DFT results

Na₃Cu₂US₆ [C2/m, no. 12] | r²SCAN | computed energy band gap: 0.00 eV
Ba3Zr2S7 [P42/mnm] | r2SCAN+rVV10 | d<sub>NN</sub>(Zr–S): 2.51 angstrom | d<sub>NN</sub>(Ba–S): 3.09 angstrom
TeSe<sub>2</sub> [C2/m] | r2SCAN+rVV10 shifted to the HSE06 gap | computed absorption edge offset above E<sub>g</sub>: 0.42 eV | photon energy at which the direct absorption coefficient reaches 10 μm⁻¹: 1.87 eV | α<sub>dir</sub>(589 nm): 19 per μm | limiting efficiency of a 0.5-micrometre-thick solar cell based on the direct absorption spectrum: 20.4 %
magnesium manganese bromide (MgMnBr<sub>4</sub>) [P2/m] | r2SCAN+U+rVV10 | d<sub>NN</sub>(Mg–Br): 2.67 angstrom | d<sub>NN</sub>(Mn–Br): 2.69 angstrom
Sc<sub>3</sub>GeC [Cmcm] | r²SCAN | Sc 3d electron count per atom (filled states): 1.8 | E<sub>F</sub>-referenced center of mass of the occupied Sc 3d partial DOS: -2.10 eV | Ge 4s electron count per atom (filled states): 1.5 | E<sub>F</sub>-referenced center of mass of the occupied Ge 4s partial DOS: -8.64 eV | Ge 4p electron count per atom (filled states): 3.4 | E<sub>F</sub>-referenced center of mass of the occupied Ge 4p partial DOS: -2.44 eV
molybdenum chromium silicide (MoCr<sub>5</sub>Si<sub>2</sub>) [P-4m2] | r²SCAN | average Bader volume of Mo: 14.6 Å3 | average Bader volume of Cr: 10.7 Å3 | average Bader volume of Si: 14.7 Å3
sodium lead lanthanum bromide (NaPbLaBr<sub>6</sub>) [P-31c] | r2SCAN+rVV10 | electron band mass: 6.00 m0
Mn8Si2B3 [Pmmn] | r²SCAN | heat of formation: -0.32 eV per atom
Ce8Re13B12 [R-3m] | r²SCAN | lightness (L*): 78 | CIELAB a*: 2 | CIELAB b*: 1 | chroma (C*<sub>ab</sub>): 2
Sr<sub>8</sub>Ag<sub>2</sub>Al intermetallic [Cm] | r²SCAN | bare plasma frequency ω<sub>pl</sub>: 1.76 eV | root mean square (RMS) electron velocity on the Fermi surface: 2.68 ×10⁵ m/s | ρλ: 45.2 ×10⁻¹⁶ Ω m² | lowest Drude plasma frequency: 1.53 eV | Drude plasma energy (maximum over directions): 1.87 eV | resistivity × MFP along the best axis: 39.2 ×10⁻¹⁶ Ω m²
BaAuIn intermetallic [P-62m] | r²SCAN | lightness (L*): 77 | CIELAB a*: 5 | CIELAB b*: 11 | chroma (C*<sub>ab</sub>): 12
bismuth nickel telluride (BiNiTe) [P3m1] | r2SCAN+rVV10 | average Bader volume of Bi: 27.8 Å3 | average Bader volume of Ni: 13.8 Å3 | average Bader volume of Te: 29.1 Å3